clean 2×1-reconstructed Si(001) surface, band of the Si-H stretch of SiH2 bonded to Cl and Si (2 modes per cell) at the reacting site after the step SiH3Cl(g) → SiH2Cl* + H* (at the two atoms of one dimer (bare Si and bare Si)), slab model with a cell area of 2.4 nm² / GGA-PBEsol (remark: not checked against measurements; the product may have lower forms) / IR intensity per cell from the dynamic dipole normal to the surface: 21 km/mol
hydroxylated (101) face of α-cristobalite SiO2 with 4.9 OH nm⁻² present as single silanols, band of the C-H stretch of CH bonded to two C and Hf (5 modes per cell) at the reacting site before the step O-Hf(C5H5)(NMe2)2* → O-HfH(C5H5)(NMe2)* + MeN=CH2 (earlier: HfCp(NMe2)3 binds at O-H and loses NMe2 as HNMe2), slab model with a cell area of 1.6 nm² / r2SCAN+rVV10 (remark: not checked against measurements) / IR intensity per cell from the dynamic dipole normal to the surface: 5.0 km/mol